r2SCAN predicts that a suspended 1.5 nm diameter [110]-oriented nanowire of cubic AlPt (P2_13, No. 198) (periodic Al42Pt42 cell of 84 atoms, current parallel to the wire, at 300 K) (remark: not checked against measurements; magnetic here, unlike the bulk, perhaps spuriously; functionals differ widely on its moments; the k-mesh may miscount a channel) has a ballistic conductance of 4.50 G₀, a ballistic conductance per cross-sectional area of 0.197 ×10¹⁵ S/m², a ratio to the bulk's ballistic conductance per area of 1.01, a ratio to the bulk's conductivity (at the same constant relaxation time) of 0.426 and a share of the ballistic conductance in the majority spin channel of 51 %.
r2SCAN predicts that a suspended 1.98 nm diameter [110]-oriented nanowire of cubic aluminum (Fm-3m, No. 225) (55-atom repeat unit, axial transport at 300 K) (remark: not checked against measurements) has a ballistic conductance (Fermi level shifted by -0.2 eV) of 34.8 G₀, a ballistic conductance (Fermi level shifted by -0.1 eV) of 34.7 G₀, a ballistic conductance (Fermi level shifted by +0.1 eV) of 35.9 G₀ and a ballistic conductance (Fermi level shifted by +0.2 eV) of 38.7 G₀.